compound	symmetry	system	method	remark	result
Y2ZrRh3	P-3m1	(10-10) surface, 4.1 Å film	r2SCAN+SOC	-	density of states within about 0.2 eV of the Fermi energy 0.962 states/eV per atom
tetragonal Cs2CuAuCl2Br4	No. 139	(100) face, d_slab = 14.9 Å	PBEsol	-	surface energy per unit area 0.13 J/m2
trigonal CaMgS2O8	No. 164	-	MACE-MPA-0+D3(BJ) (machine-learned potential)	-	mean atomic volume 12.5 A^3/atom
rhombohedral ScZrPSe	No. 160	-	r2SCAN	-	lattice parameter a 3.723 Å; lattice constant c 19.70 Å
monoclinic Mn2Fe	No. 12	(100) face, d_slab = 8.6 Å	r2SCAN	doubtful	total magnetic moment per atom 1.70 μB/atom
MgCd2Zn3S6	P31m	-	MGGAC	-	theoretical minimum vertical band gap 2.914 eV
Mg2Cd3S4Te	I-4m2	-	PET-OMat-S (machine-learned potential)	-	elastic constant C44 18.35 GPa; Poisson's ratio (Voigt–Reuss–Hill average) 0.355
CdZn5S5Se	R3	neutral Cu interstitial, 24-atom cell, from the pure elements	MACE-MPA-0 (machine-learned potential)	-	E_form 1.59 eV
Fe2PtPdNi2	P4/mmm	(110) surface, 5.6 Å film	PBEsol	doubtful	near-EF spin polarization -51.77 %
trigonal Ba3FeSn2O9	No. 164	-	PBEsol+DMFT	-	max. long-lived d moment (PM state) 3.899 Bohr magnetons; max. d-shell μ_inst 4.042 Bohr magnetons
orthorhombic Au5Cu	No. 65	(010) face, d_slab = 12.2 Å	HSE12s	-	theoretical VBM–CBM gap 0.00 eV
hexagonal Pd2AgZn6	No. 189	-	PBEsol	-	density of states within about 0.2 eV of the Fermi energy 0.286 states/eV per atom
Zn3STe2	Cc	-	PET-MAD-S 1.6 (machine-learned potential)	-	K0 54 GPa
monoclinic PdAu3In2	No. 12	(100) face, d_slab = 17.8 Å	r2SCAN	-	density of states within about 0.2 eV of the Fermi energy 0.310 states/eV per atom
HfZrSe2Te2	P3m1	neutral Te-on-Se antisite (site 2 of 4), 48-atom cell, from the pure elements	r2SCAN+D3(BJ)	-	E_form 0.81 eV
rhombohedral Cd2Zn2Se3Te	No. 160	(11-20) face, d_slab = 10.5 Å	HSE06	-	theoretical minimum vertical band gap 2.097 eV